{"formula": "orthorhombic Ca2NiO4 (calcium nickel oxide)", "sg": "Pbam, #55", "xc": "r2SCAN+U", "E_form [eV per atom]": -2.2}